[rev-vdW-DF2] reaction Ru(acac)2(CO)2* + H* → Ru(acac)(CO)2* + Hacac* on Ru(10-15) precovered with 8.9 H per nm², 1.69 nm² cell, Hacac: acetylacetone (enol), acac: acetylacetonate (remark: DFT didn't follow the whole path): Ru-O distance in the transition state (breaking bond) = 2.12 Å, O-H distance in the transition state (forming bond) = 2.35 Å, magnitude of the transition state's imaginary frequency (rigid slab) = 165 cm-1, net Bader charge on the adsorbate in the transition state = -1.22 e, zero-point correction to the forward barrier = -0.11 eV